crystal, space group, case, theory, remark, result
Al3In2N3P2, "R3m, rhombohedral", at the lattice parameters of Ga2Al3N3P2, r2SCAN meta-GGA, without LO-TO splitting, highest phonon wavenumber at q = 0 (without LO–TO splitting) 815 1/cm
In4Ag2Zr, "P4/mmm, tetragonal", -, WC, -, density of electronic states g(E) within roughly 0.2 eV on either side of the Fermi level 0.323 states/eV per atom
Mo3Ti, "P4/mmm, tetragonal", -, HSE06 hybrid DFT, doubtful: it includes the strain energy of another functional's geometry, formation enthalpy -0.07 eV per atom
PdCaSb2O6, "R3, rhombohedral", -, DFT (PBEsol), -, Voigt–Reuss–Hill shear modulus 21.73 GPa; polycrystalline Young's modulus (Hill) 57.00 GPa; elastic tensor component C11 121.6 GPa; elastic tensor component C12 74.77 GPa; elastic tensor component C13 23.54 GPa
β-HgS, F-43m, +2% biaxial strain in the (001) plane, PET-OMAD-S+D3(BJ) (machine-learned potential), -, E_strain 1.629 meV per atom; mean biaxial stress (tension positive) 0.523 GPa
SnMn2ZnO6, "R3, rhombohedral", -, PET-OMat-S (machine-learned potential), -, elastic tensor component C44 40.77 GPa; ν_H 0.329; longitudinal sound speed in the polycrystalline material 6.098 km/s; aggregate shear-wave velocity V_S 3.075 km/s; Debye temperature derived from elastic moduli 456.9 K
V4Pd, Fmmm, -, PET-OMat-S (machine-learned potential), -, bulk modulus B 176 GPa
AgZnMgSrSi2, "Cm, monoclinic", -, HSE06 hybrid DFT, -, calculated band-gap energy 0.00 eV